Within r2SCAN meta-GGA, a neutral Sn antisite on the In site (SnIn) (10-fold site) in Ba2Sr3In5Sn (P-6m2, No. 187) (33-atom cell) is found to have an average outward breathing displacement of the defect's nearest neighbours of 0.007 Å and a largest displacement magnitude among host-lattice atoms of 0.052 Å.
A neutral S antisite on the Hg site (SHg) (site 2 of 2) in Hg2SiS4 (I-4, No. 82) (35-atom cell, from the pure elements) was studied in DFT (PBEsol), where its ΔE_f equals 1.84 eV.
Cu2P (Fm-3m, No. 225) was studied in r2SCAN meta-GGA, where its lattice parameter a equals 5.446 Å, its D_calc equals 6.500 g/cm^3, its avg. NN distance r_NN equals 2.358 Å and its smallest interatomic separation equals 2.358 Å. When Cu2P (phase not stated) is measured, the density is 6.4 g/cm³.
ordered Al0.75Ga0.25P0.5As0.5 (I4/mmm, No. 139) was studied in DFT (PBEsol), where its D_calc equals 4.378 g/cm^3, its avg. NN distance r_NN equals 2.572 Å, its lattice parameter a equals 5.156 Å, its unit cell dimension c equals 10.35 Å, its mean separation ⟨d⟩ between aluminum and its 6 closest neighbors equals 2.578 Å and its mean separation ⟨d⟩ between gallium and its 6 closest neighbors equals 2.589 Å.
Within v2-sregTM, In incorporated on the Al sublattice (InAl) (site 2 of 2) in NbPt12Al3 (P4/mmm, No. 123) (1 in 6) is found to have a DOS within ~0.4 eV of E_F of 0.469 states/eV per atom.
Within PET-MAD-S 1.6 (machine-learned potential), ordered Ta2W2.5Mo0.5 (P4/mmm, No. 123) is found to have a bulk modulus of 192 GPa.
Within r2SCAN meta-GGA, La2Rh2In3 (C2/m) is found to have a volume per atom of 23.4 A^3/atom.
Within DD-r2SCANH, Sb2Se2Te (R-3m) is found to have a theoretical widest DOS gap near the Fermi level E_F of 0.774 eV and a theoretical gap between the highest occupied and lowest unoccupied levels of 0.774 eV.
Nb2AuC(11-20) surface (R3m, No. 160) (7.8 Å film) was studied in r2SCAN meta-GGA, where its DOS within ~0.2 eV of E_F equals 0.660 states/eV per atom.
SrMg2In6(100) surface (Immm, No. 71) (6.7 Å film) was studied in r2SCAN meta-GGA (remark: doubtful: the cells may differ in a second way, such as a distortion that only some of them made, so their differences needn't come from the stated change), where its work function equals 3.63 eV.
Within r2SCAN meta-GGA, a neutral vacant Cd site (VCd) in cubic CdO2 (24-atom cell) is found to have an average outward breathing displacement of the defect's nearest neighbours of 0.136 Å and a largest displacement magnitude among host-lattice atoms of 0.137 Å.
Within AM05, Ba3La2Y2O9 (R3, No. 146) (remark: doubtful: it includes the strain energy of another functional's geometry) is found to have an enthalpy of mixing ΔH_mix from the R3 end members Ba3Y4O9 and Ba3La4O9 of -7.469 meV atom⁻¹.
MgCN2(11-20) surface (R-3m, No. 166) (9.8 Å film) was studied in r2SCAN meta-GGA, where its electron affinity (EA) equals 1.51 eV.
Within r2SCAN meta-GGA, a neutral Pd vacancy in Ca2Pd3Si (R-3m) (24-atom cell, from the pure elements) is found to have a ΔE_f of 1.99 eV.
A neutral native As interstitial (As(i)) in ordered In0.5Ga0.5P0.75As0.25 (Fmm2, No. 42) (32-atom cell, from the pure elements) was studied in DFT (PBEsol), where its ΔE_f equals 2.75 eV.
Within r2SCAN meta-GGA, ordered Au4Cu3In0.5Ga0.5 (Cmmm, No. 65) is found to have a ΔH_f of -0.09 eV/atom.
A neutral Si antisite on the Ge site (SiGe) (site 3 of 7) in ordered Ge1.75Si0.25C (P3m1, No. 156) (36-atom cell) was studied in HSE06 hybrid DFT, where its DOS within ~0.4 eV of E_F equals 0.131 states/eV per atom.
Within r2SCAN meta-GGA, PdNiSn4 (P21/c, No. 14) is found to have a lattice parameter a of 7.017 Å, a unit cell dimension b of 7.033 Å, a unit cell dimension c of 5.144 Å, a D_calc of 8.373 g/cm^3, an avg. NN distance r_NN of 2.627 Å and an angle between the a and c axes of the conventional cell of 90.65 °.
Within DFT (PBEsol), Cu4Si (I4/m, No. 87) is found to have a volume per atom of 11.5 A^3/atom.
Within HSE06 hybrid DFT, Zr incorporated on the Nb sublattice (ZrNb) (site 3 of 5) in ordered NbAs0.5P0.5 (C2, No. 5) (1 in 16) (remark: doubtful) is found to have a theoretical gap between the highest occupied and lowest unoccupied levels of 0.000 eV.
Fe6Ge2P(10-10) surface (P-62m, No. 189) (5.5 Å film) was studied in DFT (PBEsol), where its DOS within ~0.2 eV of E_F equals 0.902 states/eV per atom, its DOS spin polarization near E_F equals -46.21 % and its highest spin moment of any atom equals 2.497 Bohr magnetons.
AlGa5Te6 (Cm) was studied in r2SCAN+D3(BJ), where its D_calc equals 5.163 g/cm^3, its avg. NN distance r_NN equals 2.545 Å, its lattice parameter a equals 7.077 Å, its unit cell dimension b equals 12.26 Å, its unit cell dimension c equals 8.784 Å and its angle between the a and c axes of the conventional cell equals 105.6 °.
The (001) surface of K2HgTe2 (C2/m) (8.4 Å film) was studied in MS-PBEl (remark: doubtful: it includes the strain energy of another functional's geometry), where its surface energy γ equals 0.02 J m-2.
Within HSE06 hybrid DFT, a neutral S antisite on the W site (SW) (6-fold site) in a sheet of WSTe (36-atom cell) is found to have a z_max − z_min of the atomic positions of 3.783 Å, an average outward breathing displacement of the defect's nearest neighbours of 0.102 Å and a largest displacement magnitude among host-lattice atoms of 0.177 Å.